Cu2Ni2Te5Se (space group Pmmn, No. 59) by a learned potential, on a structure that the potential relaxed and DFT didn't => V_MLIP (MLIP-relaxed geometry, not DFT-relaxed) 22.40 Å^3/atom, MLFF formation energy E_form of the MLFF-optimised structure without DFT re-optimisation -0.152 eV atom⁻¹, MLIP energy above competing phases (MLIP-relaxed structure, no DFT relaxation) 87 meV/atom
Cd14TiSe16 (space group P-42m) by r2SCAN+rVV10 => shear modulus of elasticity 14 GPa, modulus of elasticity in tension 37 GPa
MnTi3O8 (space group P-4m2, No. 115) by r2SCAN meta-GGA (remark: the magnetic order is undecided) => largest site-resolved magnetic moment 2.51 μ_B, μ0M 0.26 T, energetic preference for ferromagnetism over the lowest-lying alternative ordering 0.0 meV per magnetic atom
Sr16PaRuTa6O24N8 (space group P1, No. 1) by r2SCAN meta-GGA (remark: the magnetic order is undecided) => largest site-resolved magnetic moment 1.42 μ_B, μ0M 0.00 T, energetic preference for ferromagnetism over the lowest-lying alternative ordering -1 meV per magnetic atom
tin monoxide (space group P4/ncc, No. 130) by r2SCAN+rVV10 => ρ 5.33 g cm⁻³, energy above the lowest-energy combination of other phases 110 meV/atom, cohesive energy Ec 4.51 eV atom⁻¹ [lab value: SnO (cubic or tetragonal): density = 6.446 g/cm³; SnO (tetragonal, P4/nmm): cohesive energy = 4.3188 eV per atom (0 K)]
ScIn(BO3)2 (space group R-3, No. 148) by r2SCAN meta-GGA => electronic dielectric permittivity εel (r2SCAN meta-GGA) 3.54
orthorhombic cadmium tin nitride by HSE06 hybrid DFT => mean atomic volume 15.5 Å^3/atom
YAlI6 (space group Fdd2, No. 43) by HSE06 hybrid DFT => calculated band gap 2.90 eV
Zr2N2Te(0001) (space group P63/mmc, No. 194) by r2SCAN meta-GGA => vacuum work function 5.20 eV
Ru3Pt2 (space group P63/mmc, No. 194) by r2SCAN meta-GGA => calculated band gap 0.00 eV
Sr3SnSe3S (space group R3m, No. 160) by r2SCAN+rVV10 => ρ 4.62 g cm⁻³, energy above the lowest-energy combination of other phases 12 meV/atom, cohesive energy Ec 4.48 eV atom⁻¹
Zr2AgH3 (space group P-3m1, No. 164) by r2SCAN meta-GGA => bulk modulus 114 GPa
CsThIr4Ge4 (space group P4/mmm, No. 123) by r2SCAN meta-GGA => bulk modulus 68 GPa
ZrTc4Ge2 (space group R-3m, No. 166) by r2SCAN meta-GGA => mean atomic volume 16.0 Å^3/atom
YMgAlSiO6 (space group Ibca, No. 73) by r2SCAN meta-GGA => magnetic moment per atom 0.00 μ_B/atom
BaLaMgSbO6 (space group Pc), (100) surface by r2SCAN meta-GGA => surface energy σ 1.40 J m-2
TiTaB2 (space group Amm2) by r2SCAN meta-GGA => magnetic moment per atom 0.00 μ_B/atom
FeGaAlSe4 (space group I-4), neutral Ga vacancy by r2SCAN meta-GGA => net moment change per monovacancy (ΔM_vac) 1 μ_B
(H3O)2(N2O5)(NO3)2 (space group C2, No. 5) by r2SCAN+rVV10 => ρ 1.85 g cm⁻³, energy above the lowest-energy combination of other phases 25 meV/atom, cohesive energy Ec 3.62 eV atom⁻¹
CoMn2AuO6 (space group C2/m, No. 12) by r2SCAN+U => shear modulus of elasticity 40 GPa, modulus of elasticity in tension 107 GPa
K2GaAlTeSe3 (space group Cmmm) by HSE06 hybrid DFT => magnetic moment per atom 0.00 μ_B/atom
Ba3P6O6N8 (space group P-3) by HSE06 hybrid DFT => calculated band gap 6.06 eV
TlDy15O23(O2) (space group P1, No. 1) by derived from HSE06, and from the study of self-trapping (r2SCAN, with the carrier's self-interaction removed), with any spin-orbit correction (remark: 4f levels left out) => calculated separation of the self-trapped hole level from the CBM (any SOC correction included in the gap) 1.70 eV
beta-MoB2 (space group R-3m), (01-15) surface by r2SCAN meta-GGA => surface energy σ 2.93 J m-2
LaBiO2Te (space group Cmcm, No. 63) by r2SCAN+rVV10 => ρ 8.00 g cm⁻³, cohesive energy Ec 5.15 eV atom⁻¹
SrCu2SiO4 (space group I-42m, No. 121) by r2SCAN meta-GGA => magnetic moment per atom 0.00 μ_B/atom
tantalum oxytriiodide (space group P63/mcm, No. 193) by r2SCAN+rVV10 => shear modulus of elasticity 12 GPa, modulus of elasticity in tension 31 GPa
Ba2AlTaO6 (space group P-3m1) by r2SCAN meta-GGA => mean atomic volume 13.1 Å^3/atom
CuMo2O7 (space group P-1) by r2SCAN+U => bulk modulus 59 GPa
Ti7C6 (space group R-3m, No. 166), isolated Cu impurity by r2SCAN meta-GGA => volume change per Cu solute atom -3.0 Å^3
lithium tungstate(11-20) (space group R-3, No. 148) by r2SCAN meta-GGA => surface energy σ 0.47 J m-2
GeW8Se7S8 (space group P3m1) by r2SCAN+D4 (remark: the magnetic order is undecided) => largest site-resolved magnetic moment 0.22 μ_B, μ0M 0.00 T, energetic preference for ferromagnetism over the lowest-lying alternative ordering -3 meV per magnetic atom